formula & case & theory & remark & energy change on dopant segregation from the middle of the slab (negative if energetically preferred) [eV per N] \\
\hline
unsupported (001) nanosheet comprising 6 cationic layers of antipolar Pbca-Hf$_{0.5}$Zr$_{0.5}$O$_{2}$ & indexed on a 10.0 × 5.2 × 5.1 Å cell, Hf and Zr in alternate planes, bare, doped with 2 N for O and 1 O vacancy per 53 Å² cell, dopants in the second cation layer & PBEsol on r2SCAN+rVV10 geometries & the same calculation in r2SCAN+rVV10 missed its lab check; includes a lasting rearrangement of the host; includes a move of the O vacancy to the surface; the doped film is only metastable with the dopants in the middle; includes a lasting rearrangement of the host with the dopants in the middle; includes a rearrangement of a face with the dopants in the middle & -0.331 \\